Simulation summary

monoclinic HfO2(010) between Mo(110) electrodes with 5.6 more O per nm², O atom (bonded to 2 Hf at 2.02 to 2.06 Å and 1 Mg at 2.06 Å; bonded to the added Mg; 4.5 Å into the monoclinic HfO2(010) from the electrode's outer plane) at Mg on Hf's site (3.2 Å into the monoclinic HfO2(010) from the electrode's outer plane) in a stack; r2SCAN ΔSCF (remark: atoms' shifts narrowly missed their lab check; one small model of the interface; the oxide's binding energies are probably too high); core-level O 1s binding energy (from the Fermi level, calibrated to one measured line) 530.30 eV
Ga_Al near the a-Al$_2$O$_3$/a-In$_3$GaZn$_2$O$_8$ interface, 5.1 Å into the amorphous Al2O3 from interface 1, at a site bonded to 5 O, Fermi level at the VBM of amorphous In3GaZn2O8, against α-Ga and fcc Al; r²SCAN (remark: one site in one model; not checked against measurements); formation energy (charge 0) 3.08 eV
amorphous In-Ga-Zn oxide (In:Ga:Zn = 10:1:1), In atom (bonded to 6 O; 3.26 Å from the defect) at interstitial H (charge +1; as a hydroxyl; nearest metals In at 2.6 Å, In at 2.6 Å, Zn at 2.7 Å, In at 2.8 Å and In at 3.3 Å); r²SCAN (remark: such values missed their lab check, which had only other elements; a learned potential made the glass); quadrupole coupling C_Q of ¹¹⁵In -218 MHz; field-gradient asymmetry η 0.74
O vacancy decorated with 2 H atoms in the interfacial region of Al$_2$O$_3$ on GaN(0001), 1.1 Å into the amorphous Al2O3 from interface 1, the Ga face, (0001), of GaN against Al2O3; HSE06 (remark: one site in one model; one charge is only metastable; this method missed its lab check); transition level above valence band of GaN (+2/+1) 3.27 eV
carbon interfacial diffusion at the coincidence-lattice interface of Mo(110) against Ta-terminated WC-type TaN(0001), matched at 15:14 surface cells, rotated by 0.4°, TaN strained by 1.4% and -0.7%; r²SCAN (remark: this method missed its lab check; an idealized interface); activation energy including any defect formation (along [-111]) 2.93 eV; activation energy including any defect formation (along [1-12]) 2.93 eV; activation energy in the easiest direction minus the bulk's 1.61 eV; activation energy in the easiest direction minus the bulk's, plus the segregation energy -0.60 eV
a-InGaZnO$_4$ with 6.9 surface OH sites per nm², band of the Si-H stretch of SiH2 bonded to two O (the higher in wavenumber of 2 such; one mode per cell) at the reacting site after the step O-H* + O-SiH2(NHtBu)* → (O)2SiH2* + tBuNH2 (earlier: SiH2(NHtBu)2 binds at O-H and loses NHtBu as tBuNH2), 1.2 nm² cell; r2SCAN+rVV10 (remark: such values missed their lab check in r2SCAN+rVV10; one small patch, and a learned potential made the glass; the product may have lower forms); harmonic wavenumber 2213 cm-1; anharmonic wavenumber (Morse estimate) 2135 cm-1; harmonic wavenumber with D in place of H 1591 cm-1
H_i defect in amorphous In-Sn oxide, cation ratio In:Sn = 5:1, 155-atom sample no. 6; r2SCAN + transition-state theory (remark: a learned potential made the glass; the activation energy is too high, to judge by measurements on In-Ga-Zn oxides); log10 of the defect's diffusivity in cm²/s (charge +1, at 100 °C) -16.4; log10 of the defect's diffusivity in cm²/s (charge +1, at 200 °C) -13.2; log10 of the defect's diffusivity in cm²/s (charge +1, at 300 °C) -11.1; log10 of the defect's diffusivity in cm²/s (charge +1, at 400 °C) -9.6
the reaction CH3OH* → CH3O* + H* on Ru(0001) precovered with 5.9 Cl per nm², 1.02 nm² cell; harmonic transition-state theory on optB88-vdW//rev-vdW-DF2 (remark: the same calculation in rev-vdW-DF2 missed its lab check on clean surfaces' barriers; any barrier to entering the layer is left out); log10 of the reaction probability per collision from the gas (300 °C, if the layer doesn't block it) -2.4
molybdenum diffusion along the coincidence-site-lattice interface between rhodium (111) and titanium-terminated TiN(111), matched at 16:13 surface cells, rotated by 13.9°, TiN strained by -0.4% and -0.4%; PBEsol (remark: the same calculation in r2SCAN missed its lab check; an idealized interface; metastable, as the host can rebuild around the defect); migration barrier of the pair of substitutional Mo and a vacancy on Rh sites (along [-101]) 2.34 eV; migration barrier of the pair of substitutional Mo and a vacancy on Rh sites (along [1-21]) 2.34 eV
diamond(100)-(2×1), with one H on each dimer atom, after adsorbing 7.9 O per nm², reaction 1/2 O2(g) → O(surface), 1.01 nm² cell; rev-vdW-DF2//r2SCAN+rVV10 (remark: r2SCAN+rVV10 missed its lab check on metals); mean reaction energy (from zero up to this coverage) -1.85 eV; mean reaction energy (from 2.0 per nm² up to this coverage) -1.89 eV
bare Ir(111), reaction CCTBA → CO* + C11H10Co2O5* (dissociative adsorption), 1.02 nm² cell; RPBE//r2SCAN+rVV10 (remark: not checked against measurements); adsorption energy before reaction (negative if bound) 0.65 eV; reaction energy (from the separated reactants to the product) -0.21 eV
reaction SiCl* → Cl* + Si* on Si-terminated tetragonal WSi2(112) precovered with 14.5 Si per nm², 1.24 nm² cell; harmonic transition-state theory on rev-vdW-DF2 (remark: this method missed its lab check on clean surfaces' barriers; the surface itself rearranges; the layer rearranges into a lower form than its reference; the search may have missed a lower arrangement of the layer); log10 of the forward rate constant in s⁻¹ (200 °C) 3.0; log10 of the forward rate constant in s⁻¹ (300 °C) 4.6; log10 of the forward rate constant in s⁻¹ (400 °C) 5.8
W diffusion along the Σ3 (111)[1-10] symmetric tilt grain boundary in bcc Mo; r²SCAN (remark: this method missed its lab check); segregation energy from its most stable site in bulk Mo (negative if bound) 0.00 eV
amorphous oxide of In and Ga in the atomic ratio 1:1, O atom (bonded to 1 In and 2 Ga; to 1 In and 3 Ga without the defect; 3.82 Å from the defect) at interstitial H (charge -1; as a hydroxyl; nearest metals Ga at 2.4 Å, In at 2.5 Å, In at 2.6 Å, Ga at 2.6 Å and Ga at 2.8 Å); HSE06 on r2SCAN geometries (remark: such values missed their lab check; a learned potential made the glass; it may ionize in a larger cell; metals trap two of the electrons, and in HSE06 such forms are almost never as stable as charge +1; includes a lasting rearrangement of the glass); quadrupole coupling C_Q of ¹⁷O 5.18 MHz
(10$\bar{1}$4) MnCl$_2$ surface, reaction Mn(N2H4)* + 2 Cl* → Mn vacancy + MnCl2(N2H4)(g) at a top Mn atom (originally bonded to 5 Cl), 1.58 nm² cell; rev-vdW-DF2//r2SCAN+rVV10 (remark: not checked against measurements); desorption energy of the etch product 2.30 eV
NbSi$_2$ [P6$_2$22, #180], interstitial O (O$_\text{i}$) diffusion, in the slowest direction, along [001]; r2SCAN+rVV10 + harmonic transition-state theory on rescaled r2SCAN geometries and vibrations (remark: not checked against measurements; reaching this path from the most stable site may cost more); log10 of the diffusivity in m²/s (100 °C) -18.4; log10 of the diffusivity in m²/s (400 °C) -13.1; log10 of the diffusivity in m²/s (800 °C) -10.6; activation energy of diffusion (Arrhenius slope at 400 °C) 0.89 eV; log10 of the diffusion prefactor D0 in m²/s (400 °C) -6.5
[Hf(C$_6$H$_5$O)(OH)(H$_2$O)$_6$]²⁺ complex in water, dodecahedral, singlet, ligand bound by 1 phenolic O; ligand, in any protonation state: phenolate; ωB97M-V/SMD//B3LYP-D4 with no outer waters; intrinsic atomic orbital charge on Hf 1.74 e; intrinsic atomic orbital charge on the phenolate ligand -0.49 e; mean intrinsic atomic orbital charge per water ligand 0.20 e; intrinsic atomic orbital charge on the hydroxide ligand -0.46 e; intrinsic atomic orbital charge on the most positive H 0.445 e
(101)-oriented α-cristobalite SiO$_2$ with a single-silanol surface concentration of 4.9 × 10¹⁴ cm⁻², N atom (in C12H33N4Ti; bonded to 2 C and Ti; N-C 1.45 to 1.46 Å, N-Ti 1.98 Å) of reacted Ti(NEtMe)4 (turned into C12H33N4Ti (with H from the slab, on O)), coverage 0.61 per nm²; HSE06 ΔSCF on r2SCAN+rVV10 geometries (remark: not checked against measurements; other products may be lower); core-level N 1s binding-energy shift (relative to N bonded to 2 C and Ti in gaseous Ti(NEtMe)4) 0.00 eV
non-crystalline In–Ga–Zn oxide with [In]:[Ga]:[Zn] = 3:1:2, O atom (bonded to 3 In and 1 Zn; 2.95 Å from the defect) at an O vacancy (charge +2; the missing O was bonded to 4 In; nearest metals In at 2.3 Å, In at 2.4 Å, In at 2.5 Å, In at 2.6 Å and Ga at 3.5 Å); r²SCAN (remark: not checked against measurements; a learned potential made the glass; without the cell's charged background, about 0.2 eV higher per unit of positive charge; with the core hole its sign may differ); initial-state O 1s binding-energy shift (relative to its element's mean in the defect-free film) 0.61 eV; initial-state O 1s binding-energy shift (relative to the same atom without the defect) 0.52 eV
NH$_3$-assisted hydrolysis of the Si–O bond at Si(OH)$_2$-O in ring Si(OH)$_2$O(SiH$_2$O)$_2$, a cluster model of strained SiO$_2$, in aqueous solution, 3 further explicit waters, etchant at 1 mol/L, an alternative to the lowest path found, associative path; ωB97M-V/SMD//B3LYP-D4 (remark: this method missed its lab check); Gibbs energy barrier at 25 °C (largest rise from the reactants or any minimum reached first) 53.3 kJ/mol
clean (001) surface of monoclinic ZrO$_2$, ordered monolayer of the amine C10H6F17N (R-NH2 → RNH2*, R = 1H,1H,2H,2H-perfluorodecyl), 3.73 molecules per nm², 1 per cell; rev-vdW-DF2; number of gauche bonds in the tails 1 per cell; mean number of bonds to the surface 1 per molecule; bond length from the molecule's N to the surface's Zr 2.38 Å
interstitial W solute atom in organically modified silicate glass (SiCOH) with two methyl groups to every three Si, charge 0, mean over cells' lowest sites; PBEsol on r2SCAN geometries (remark: not checked against measurements; the glass is a bond-switching model; this method may prefer other sites); solution energy (against bulk W) 5.17 eV; solution energy (against a free W atom) -3.97 eV
a 3-atom Mn cluster on monolayer WS2, lowest form found, unreacted with the surface; PBEsol (remark: the same calculation in r2SCAN+rVV10 missed its lab check; rests on an intact structure that is metastable against reacting with the surface; its magnetic state differs between methods); energy to detach one atom as an isolated adatom 1.41 eV
clean cubic TaN(100) in a distorted geometry, surface Ta atom (bonded to 5 N, and to S of the adsorbate; 0.7 Å below the adsorbate-free surface's top heavy atom) beside intact adsorbed thiophene, coverage 0.65 per nm²; PBEsol ΔSCF on r2SCAN+rVV10 geometries (remark: its lab check passed, but had no case like this; the thin slab distorts; the surface is metastable, as it has a lower form; the slab is probably too thin, so it may be 0.4 eV off; its calibration, in a metal, may not carry over); core-level Ta 4f7/2 binding energy (from the Fermi level, calibrated to one measured line) 23.71 eV